With HSE06//r²SCAN+rVV10, we obtain for hydroxylated bixbyite In2O3(111), with 3.4 bridging OH per nm², after adsorbing 4.5 HF per nm² (1.78 nm² cell) (remark: a rebuilt layer, which a real surface needn't reach) a highest occupied level of the slab's upper half (relative to vacuum) of -7.78 eV and a lowest unoccupied level of the slab's upper half (relative to vacuum) of -4.82 eV.

With r²SCAN+rVV10, we obtain for the reconstructed fluorinated monoclinic ZrO$_2$($\bar{1}$11) surface bearing F, after replacement of 4.5 O atoms per nm² with 2 F each (1.33 nm² cell) (remark: a rebuilt layer, which a real surface needn't reach) a highest occupied level of the slab's upper half (relative to vacuum) of -8.95 eV and a lowest unoccupied level of the slab's upper half (relative to vacuum) of -4.05 eV.